Calculated properties

## tetragonal Hf2Ge [I4/mcm, No. 140], +1% [110] uniaxial strain, lateral dimensions fixed
DFT-PBEsol results
remark: without LO-TO splitting
highest zone-center phonon frequency: 256 cm-1

## monoclinic Al5P4Sb [Cm, No. 8], using the Ga5P4Sb cell parameters
hybrid DFT (HSE06) results
calculated band gap: 1.25 eV

## W2Rh [Fd-3m]
DFT-PBEsol results
bulk modulus: 264 GPa

## orthorhombic HfScTa2Ga2 [Imma, No. 74]
SG4 results
formation energy: -0.38 eV/atom

## tetragonal BaPt2Ga2 [I4/mmm, No. 139], using the BaAu2Ga2 cell parameters
HSEsol results
density of states within about 0.2 eV of the Fermi level: 0.462 states/eV per atom

## trigonal K2ThBr6 [P-31m, No. 162], [11-20] axis strained uniaxially by -1%
r2SCAN+D3(BJ) results
energy relative to the unstrained cell: 0.160 meV/atom
uniaxial stress, positive in tension: -0.129 GPa

## tetragonal LaHg3Al [I4mm, No. 107], biaxial ε∥ = -0.5%, (001) plane
SevenNet-l3i5 (machine-learned potential) results
energy relative to the unstrained cell: 0.186 meV/atom
mean in-plane stress, positive in tension: -0.246 GPa

## cubic Sr3InO [Pm-3m, No. 221], biaxial ε∥ = +2%, (001) plane
AM05 results
density of states within about 0.2 eV of the Fermi level: 0.891 states/eV per atom
energy relative to the unstrained cell: 1.420 meV/atom
mean in-plane stress, positive in tension: 0.571 GPa

## monoclinic AlBiO3 [C2/m, No. 12], biaxial ε∥ = +1%, (001) plane
hybrid DFT (HSE06) results
calculated band gap: 3.77 eV

## triclinic NbTe2Br2 [P-1, No. 2]
rev-vdW-DF2 results
lowest optical phonon at the zone centre (negative if imaginary): 57.07 cm⁻¹

## tetragonal RuCuAl [P4/nmm, No. 129]
DFT-PBEsol results
bulk modulus: 194 GPa

## hexagonal Ti2Si [P6_3/mmc, No. 194]
DFT (LDA) results
formation energy: -0.71 eV/atom

## Na2HgO2 [I4/mmm], -1.5% uniaxial strain along [100]
PET-OMAD-S+D3(BJ) (machine-learned potential) results
energy relative to the unstrained cell: 0.752 meV/atom
uniaxial stress, positive in tension: -1.116 GPa

## tetragonal ZnIn6SnN8 [P-42m, No. 111]
DFT-PBEsol results
shear modulus (Hill average): 54.01 GPa
Young's modulus (Hill average): 143.2 GPa
elastic constant C11: 178.6 GPa
elastic constant C12: 118.3 GPa
elastic constant C13: 116.5 GPa
elastic constant C33: 170.0 GPa

## trigonal HfZrPtS6 [P3m1, No. 156]
DFT (LDA) results
elastic constant C13: 20.17 GPa
elastic constant C33: 60.49 GPa
elastic constant C44: 24.19 GPa
Poisson's ratio (Hill average): 0.216

## trigonal Al4N3P [P3m1, No. 156], P = 9 GPa
DFT (r2SCAN) results
lattice constant a: 3.214 Å
lattice constant c: 10.59 Å
density: 3.170 g/cm³
mean distance to the nearest neighbour: 1.916 Å
shortest distance from Al to its first shell of neighbours: 1.870 Å
longest distance from Al to its first shell of neighbours: 1.926 Å

## cubic MgZrIrAl [F-43m, No. 216]
EV93 results
hole mass (harmonic mean over directions): 0.639 m_e

## orthorhombic TaTiCN [Pmm2, No. 25]
DFT-PBEsol results
formation energy: -0.79 eV/atom

## orthorhombic copper cadmium germanium sulfide
hybrid DFT (HSE06) results
calculated band gap: 1.72 eV
measured: band gap 2.05 eV (orthorhombic)

## tetragonal AgCuAl2Se4 [I-4, No. 82]
LAK results
remark: doubtful: it includes the strain energy of another functional's geometry
formation energy: -0.74 eV/atom

## hexagonal beryllia (BeO) [P6_3/m, No. 176]
DFT (r2SCAN) results
remark: without LO-TO splitting
highest zone-center phonon frequency: 1058 cm-1
measured: BeO (bromellite, P63mc): highest zone-centre phonon 1097 cm⁻¹ (Raman)

## cubic V3Ru [Pm-3n, No. 223]
DFT-PBEsol results
volume: 13.1 Å³/atom

## tetragonal RuCd2 [P4/mmm, No. 123], using the RuIn2 cell parameters
PBEsol+SOC results
density of states within about 0.2 eV of the Fermi level: 0.841 states/eV per atom

## half-Heusler TiPtGe [F-43m, No. 216], biaxial ε∥ = -3%, (110) plane
PET-MAD-S 1.6 (machine-learned potential) results
energy relative to the unstrained cell: 28.66 meV/atom
mean in-plane stress, positive in tension: -9.137 GPa